Computed values

Calculations on gaseous SiCl3(O2CH) (name: trichloro(formato)silane) with ωB97X-D3(BJ) yield a widest Cl–Si–O angle of 154 degrees and an O–Si–O interatomic angle of 49 degrees. With ωB97X-D3(BJ), we obtain for gaseous SiCl3(OCH2CF3) (name: trichloro(2,2,2-trifluoroethoxy)silane) a widest Cl–Si–O angle of 110 degrees. With ωB97X-D3(BJ), we obtain for gaseous SiCl3(OiPr) (name: trichloro(isopropoxy)silane) a widest Cl–Si–O angle of 111 degrees.